crystal; system; theory; remark; result
amorphous Si3N4 surface with 4.3 NH2 nm⁻² and 4.3 NH nm⁻²; "reaction N-H* + Ru(tmm)(CO)3 → N-Ru(CO)3(tmm·H)* (Ru(tmm)(CO)3 = tricarbonyl(trimethylenemethane)ruthenium) at a full inhibitor layer of acetic acid (bound by AcOH + NH2* → C2H3O2* + NH3; 4.3 per nm²), simulation cell cross-section 1.16 nm²"; ωB97M-V//r²SCAN+rVV10; "not checked against measurements; its edge-sharing tetrahedra may be unusually reactive; one patch of a glass that a learned potential made; other bonds change too; the slab has a lower form"; "transition-state energy relative to the separated reactants 2.15 eV; activation energy from the adsorbed state 2.87 eV; shift of the transition-state energy by the inhibitor, inhibited less uninhibited surface, each at its best site 1.60 eV; energy change of reaction from isolated reactants to adsorbed products 0.72 eV"
amorphous SiO2 with 4.1×10¹⁴ OH/cm²; "reaction [C6H4N3]* + Hf(NMe2)4 → NMe2* + [C6H4N3]Hf(NMe2)3 (Hf(NMe2)4 = tetrakis(dimethylamido)hafnium) at a full inhibitor layer of benzotriazole (bound by benzotriazole + OH* → C6H4N3* + H2O; 2.1 per nm²), less one molecule per cell,, simulation cell cross-section 1.45 nm²"; rev-vdW-DF2//r²SCAN+rVV10; "not checked against measurements; an unconfirmed saddle; one patch of a glass that a learned potential made; the reference layer relaxed to a lower form; the slab has a lower form"; "transition-state energy relative to the separated reactants -0.44 eV; activation energy from the adsorbed state 0.30 eV"